Calculated properties

bixbyite indium(III) oxide, vacant In site complexed with Zr substituting for In, charge -1, spin 1/2, on the In site with 6 O at a mean 2.18 Å and the In site with 6 O at a mean 2.19 Å, about C1 symmetry, nucleus: In with 6 O at 2.06 to 2.30 Å, 2.3 Å from the atom with the most spin / DD-PBE0 on HSE06 geometries (remark: this charge is never the stable one) / ¹¹⁵In nuclear quadrupole coupling constant 118 MHz / local spin population from Voronoi analysis -0.006 electrons
orthorhombic dinickel silicide (Ni₂Si) in Pnma, Ta diffusion by exchange with a vacancy, at a Ni lattice site with a paired Ni vacancy, cell axes ordered b < a < c / PBEsol on r2SCAN geometries (remark: not checked against measurements) / impurity–vacancy binding energy (positive if attractive) 0.31 eV
otherwise H-covered Ge(001)-2×1, gain peak (mostly the antisymmetric stretch of H bonded to B and Ge) in the infrared difference spectrum (after less before, reacting groups only, field normal to the surface, 20 cm-1 line width) of the step B2H6(g) → BH3* + BH3(g) (at the two atoms of one dimer (bare Ge and bare Ge)), 2.6 nm² cell / r2SCAN+rVV10 (remark: not checked against measurements; the product may have lower forms) / IR intensity gain per cell, expressed as a single line of equal peak height 15 km/mol
α-cristobalite SiO2(101) with 4.9 single silanols per nm², reaction O-InMe2* + glycol → O-InMe(OCH2CH2OH)* + CH4 (co-reactant's ligand exchange; following O-H* + InMe3 → O-InMe2* + CH4; the grafted In is bonded to one O and one OH of the surface), 1.63 nm² cell / r2SCAN+rVV10 (remark: not checked against measurements) / overall reaction energy ΔE (isolated reactants → isolated products) -1.01 eV / reaction energy from separated reactants to separated products at the most favorable site found -1.49 eV / energy of reaction with all products still adsorbed, relative to the isolated reactants -1.22 eV / energy cost of releasing the product molecule from the surface into the gas phase 0.21 eV
reaction Ir(CH2CHCHCH2)(Cp)* → Ir(cyclo[CCHCHCHCH])(CH2CHCHCH2)* + H* on Ir(111) precovered with 5.6 CO per nm², lateral cell area: 1.61 nm² / RPBE//rev-vdW-DF2 (remark: the barrier may be too low, as DFT didn't follow the whole path) / transition-state energy relative to that on the clean surface, both referenced to the gas phase 0.21 eV
tetragonal copper dialuminide (CuAl₂) in I4/mcm, randomly distributed substitutional Mg on Al sites, 18% of Al sites, equivalent to 11.9 per 100 total lattice sites / DFT (PBEsol) / r.m.s. atomic displacement √⟨u²⟩ relative to the lattice sites 0.09 Å / largest principal strain against the perfect crystal at equal volume, in any cell, uncertain by up to 2 points 1.0 %
gaseous SeMe(NEt2), name: (diethylamido)(methyl)selenium / ωB97M-V//ωB97X-D3(BJ) (remark: not checked against measurements) / IE_v 8.17 eV / adiabatic EA with the anion optimized to a complex of weakly interacting fragments 0.16 eV / VDE (anion optimizes to a loose complex of fragments) 2.17 eV
wurtzite gallium(III) nitride in P6₃mc, vacant N site complexed with Zn substituting for Ga, charge +1, spin 1/2, about Cs symmetry, nucleus: Ga with 4 N at 1.93 to 1.99 Å, 6.24 Å from the atom with the most spin / HSE06 hybrid DFT (remark: this charge is never the stable one; rough, as it's sensitive to the k-mesh; the isotropic part lacks core polarization) / ⁶⁹Ga A-tensor eigenvalue of least magnitude 21.9 MHz / intermediate-magnitude principal value of the ⁶⁹Ga hyperfine tensor 22.1 MHz / ⁶⁹Ga A-tensor eigenvalue of largest magnitude 25.5 MHz
gas-phase proton-transfer reaction SiH(OCH₃)₃ + H₂ → SiH₂(OCH₃)₂ + CH₃OH / ωB97M-V//ωB97X-D3(BJ) / 298 K reaction enthalpy 112.1 kJ mol⁻¹ / ΔG_rxn (100 °C, 1 bar) 97.3 kJ mol⁻¹ / ΔG_rxn (200 °C, 1 bar) 93.0 kJ mol⁻¹ / ΔG_rxn (300 °C, 1 bar) 88.9 kJ mol⁻¹ / ΔG_rxn (400 °C, 1 bar) 84.9 kJ mol⁻¹
free-standing Hf₀.₅Zr₀.₅O₂ slab (parent phase: antipolar orthorhombic Pbca, orientation: (100), cation layers: 6), indexing cell 10.0 × 5.2 × 5.1 Å, Hf–Zr alternating-plane order, faces terminated with 1 × (2 N in place of 3 O) each per 27 Å² cell / one-shot HSE06 on r2SCAN+rVV10 orbitals and geometries (remark: this method missed its lab check; the k-mesh can miss a band edge) / depth of the bulk valence band maximum below the higher of the two surface vacuum levels 8.26 eV / ionisation energy from the bulk band edge (face with the lower vacuum level) 6.91 eV
extra Ge atom in amorphous sp²-bonded BN, charge: 0, configurational average over supercells / PBEsol on r2SCAN geometries (remark: not checked against measurements; the glass is a bond-switching model; the guest binds to a flaw of the glass in some cells; a lower path may be missing; the glass settles at the lowest site, which raises the barrier; may be too low, as a lower state was found) / migration barrier over 10 Å from the lowest-energy site 3.59 eV
Si–H hydrolysis step for SiH₂(SiH₃)-H in water, facilitated by H₃PO₄ (silicon cluster model), reactants plus 3 explicit H2O, etchant conc. 1 M, direct non-adduct route / ωB97M-V/SMD//B3LYP-D4 (remark: this method missed its lab check; the change with temperature is unreliable) / largest free energy barrier at 80 °C measured from the reactants or any preceding minimum 146.2 kJ mol⁻¹ / log10 of the reaction rate per bond in 1/s from the Eyring equation at 80 °C with 1 M etchant -8.8 / largest free energy barrier at 160 °C measured from the reactants or any preceding minimum 161.2 kJ mol⁻¹ / log10 of the reaction rate per bond in 1/s from the Eyring equation at 160 °C with 1 M etchant -6.5
MoSi2 in I4/mmm, free-standing 1.17 nm thick (001) film, 9 atomic layers, both faces Si-terminated and cut 1.29 Å above the next Mo layer, with 9.7 N atoms/nm² adsorbed in an ordered layer on the top face, 300 K, current along [110] / r2SCAN meta-GGA (remark: not checked against measurements) / ballistic conductance per unit width 6.19 G₀/nm / Sharvin conductance per unit cross section GSh/A 0.409 ×10¹⁵ S/m² / Sharvin conductance per unit area relative to the bulk value 3.63 / electrical conductivity normalized to the bulk value for the same constant relaxation time 2.70 / ballistic conductance normalised by that of the bare film for the same transport direction 1.79
reaction Cr(CO)₄(PF₃)⁺(g) → Cr(CO)₄⁺(g) + PF₃(g) / ωB97M-V//ωB97X-D3(BJ) (remark: not checked against measurements; far from the other functionals; a ground state's spin is unsure) / dissociation energy (T = 0 K) 0.19 eV
rutile titania in P4₂/mnm, Os substituting for Ti, charge +2, spin 1, about C2h symmetry, nucleus: O with 3 Ti at 1.90 to 1.97 Å, 5.44 Å from the atom with the most spin, mean of 2 alike / r2SCAN on HSE06 geometries (remark: in a test radical the isotropic part was over 25% off the all-electron value) / isotropic ¹⁷O hyperfine constant A_iso -1.14 MHz / axial component of the ¹⁷O hyperfine tensor, (A∥ − A_iso)/2 -0.09 MHz
reaction TiCpCl3* + H* → TiCpCl2* + HCl* on Si-terminated C54-TiSi2(111) precovered with 13.9 H per nm², lateral cell area: 1.36 nm² / rev-vdW-DF2 (remark: this method missed its lab check on clean surfaces' barriers; the surface itself rearranges; may include a further rebuilding of the surface; the clean surface's value is doubtful; it binds differently on the clean surface) / transition-state energy relative to that on the clean surface, both referenced to the gas phase 0.63 eV
the gas-phase abstraction Ga(C2H5)3 + Br → Ga(CH3CH)(C2H5)2 + HBr / transition-state theory with Eckart tunneling on ωB97M-V//ωB97X-D3(BJ) (remark: a lower saddle may exist; the pair may be trapped as a complex) / high-pressure-limit log₁₀(reaction efficiency per collision) at 100 °C -4.4 / high-pressure-limit log₁₀(reaction efficiency per collision) at 200 °C -3.8 / high-pressure-limit log₁₀(reaction efficiency per collision) at 300 °C -3.3 / high-pressure-limit log₁₀(reaction efficiency per collision) at 400 °C -3.0
hexagonal Ti₂AlC in P6₃/mmc, K substituting for Al / r2SCAN meta-GGA (remark: not checked against measurements) / heat of solution of potassium (references: bulk K and bulk Al) 4.39 eV
a single Mg adatom on Al(110) / transition-state theory on PBEsol with r2SCAN+rVV10's prefactor (remark: the same calculation in r2SCAN+rVV10 missed its lab check on barriers; the prefactor is assumed, and may be tenfold off) / adatom-surface atom exchange rate per path at 25 °C 8.2e+07 s⁻¹ / adatom-surface atom exchange rate per path at 100 °C 7.1e+08 s⁻¹ / adatom-surface atom exchange rate per path at 250 °C 8.2e+09 s⁻¹ / adatom-surface atom exchange rate per path at 400 °C 3.2e+10 s⁻¹
the reaction Rh(hfac)(CO)2* → Rh(hfac)(CO)* + CO* on Rh(211) precovered with 5.6 O per nm², 1.78 nm² cell, hfac: hexafluoroacetylacetonate / harmonic transition-state theory on rev-vdW-DF2 (remark: this method missed its lab check on clean surfaces' barriers; may be too fast, as any rise to the separated fragments isn't counted) / 200 °C forward rate constant, log10(k/s⁻¹) 10.8 / 300 °C forward rate constant, log10(k/s⁻¹) 11.2 / 400 °C forward rate constant, log10(k/s⁻¹) 11.4 / log10 of the unblocked reaction probability per gas-surface encounter at 300 °C (no blocking by the layer) 0.0
initially bare Si(100), with buckled dimers (p(2×2)), after adsorbing 1.7 I per nm², 1.18 nm² cell / r2SCAN+rVV10 (remark: from a provisional projection) / bond-averaged I-Si ICOHP for added I atoms with Si coordination number 1 -5.44 eV / avg. I-Si bond order from ICOBI, added I on 1 Si 0.95
polar monolayer CuInP₂S₆ carrying a H-WTe₂ monolayer on top, √3×√3 on 1×1 cells, rotated by 30°, the polar layer strained to fit, the polar layer's dipole away from H-WTe2, which lies on its side without the Cu / r2SCAN+rVV10 (remark: not checked against measurements) / interlayer BE 18.26 meV/Å² / vertical separation between the closest atomic planes of neighboring layers 3.390 Å / V(top vacuum) − V(bottom vacuum) -0.441 V / electron transfer from the polar layer to H-WTe2 -1.57 ×10¹² cm⁻²
4H-silicon carbide, Ti substituting for Si complexed with Be substituting for Si, 4H polytype, charge -1, spin 1/2, on the hexagonal site of Si and the quasi-cubic site of Si, about C1 symmetry, nucleus: Si with 4 C at 1.86 to 1.90 Å, 1.86 Å from the atom with the most spin, the 2nd highest in isotropic coupling's size of 3 such / DD-PBE0 on HSE06 geometries / local spin population from Voronoi analysis 0.005 electrons
gaseous GaCl2(Me-amd), name: dichloro(N,N'-dimethylacetamidinato)gallium / G0W0@ωB97X-D3(BJ)//ωB97X-D3(BJ) / EB of occupied level 1 (numbered from the HOMO, degenerate levels grouped) 8.9 eV